Compound; Theory; Remark; Result
lead metagermanate/sodium antimonate heterostructure, strained to CaTiO3 (001); a dielectric-dependent hybrid + spin-orbit coupling; this method failed a lab check: barrier for electrons; electron barrier from the first layer into the second 1.22 eV
InGaAs (In content 43.75%)/InGaAs (In content 12.5%) heterostructure, strained to In0.125Al0.875As (001); HSE06 + spin-orbit coupling; -; "electron barrier from the first layer into the second 0.174 eV; hole barrier from the first layer into the second 0.0847 eV; theoretical first layer's gap 0.764 eV; theoretical second layer's gap 1.02 eV"
In0.375Ga0.625As/AlAs on In0.125Al0.875As(001); HSE06 + spin-orbit coupling; -; "electron barrier from the first layer into the second 0.487 eV; hole barrier from the first layer into the second 0.638 eV; theoretical first layer's gap 0.788 eV; theoretical second layer's gap 1.91 eV"
ZnCdSe (Zn content 31.25%)/Zn0.5Mg0.5Se0.6875Te0.3125 heterostructure, strained to Zn0.375Cd0.625Se (001); HSE06 + spin-orbit coupling; -; "electron barrier from the first layer into the second 0.873 eV; hole barrier from the first layer into the second -0.0686 eV; theoretical first layer's gap 1.57 eV; theoretical second layer's gap 2.37 eV"
InGaAs (In content 93.75%)/In0.75Al0.25As0.875Sb0.125 heterostructure, strained to In0.875Al0.125As (001); HSE06 + spin-orbit coupling; -; "electron barrier from the first layer into the second 0.312 eV; hole barrier from the first layer into the second -0.0109 eV; theoretical first layer's gap 0.322 eV; theoretical second layer's gap 0.623 eV"
ZnSTe (Te content 81.25%)/indium phosphide heterostructure, strained to InP (110); HSE06 + spin-orbit coupling; this method failed a lab check: barrier for electrons; electron barrier from the first layer into the second -0.793 eV
AlGaAs (Al content 25%)/In0.1875Ga0.8125As0.75Sb0.25 heterostructure, strained to GaAs (001); HSE06 + spin-orbit coupling; -; "electron barrier from the first layer into the second -0.291 eV; hole barrier from the first layer into the second -0.607 eV; theoretical first layer's gap 1.62 eV; theoretical second layer's gap 0.726 eV"
GaAsP (P content 6.25%)/InGaAs (In content 12.5%) heterostructure, strained to GaAs (001); HSE06 + spin-orbit coupling; -; "electron barrier from the first layer into the second -0.183 eV; hole barrier from the first layer into the second -0.0819 eV; theoretical first layer's gap 1.35 eV; theoretical second layer's gap 1.09 eV"
In0.5625Ga0.4375As0.9375P0.0625/InAlAs (In content 31.25%) heterostructure, strained to InP (001); HSE06 + spin-orbit coupling; -; "electron barrier from the first layer into the second 0.782 eV; hole barrier from the first layer into the second 0.268 eV; theoretical first layer's gap 0.659 eV; theoretical second layer's gap 1.71 eV"
In0.625Ga0.375As0.8125P0.1875/In0.4375Al0.5625As0.75P0.25 heterostructure, strained to InP (001); HSE06 + spin-orbit coupling; -; "electron barrier from the first layer into the second 0.680 eV; hole barrier from the first layer into the second 0.264 eV; theoretical first layer's gap 0.725 eV; theoretical second layer's gap 1.67 eV"
cadmium selenide/ZnCdSe (Zn content 43.75%) heterostructure, strained to ZnTe (001); HSE06 + spin-orbit coupling; -; "electron barrier from the first layer into the second 0.226 eV; hole barrier from the first layer into the second -0.0755 eV; theoretical first layer's gap 1.38 eV; theoretical second layer's gap 1.53 eV"
SiGe (Ge content 34.375%)/SiGe (Ge content 21.875%) heterostructure, strained to Si0.875Ge0.125 (001); HSE06 + spin-orbit coupling; -; "electron barrier from the first layer into the second -0.0492 eV; hole barrier from the first layer into the second 0.129 eV; theoretical first layer's gap 0.936 eV; theoretical second layer's gap 1.02 eV"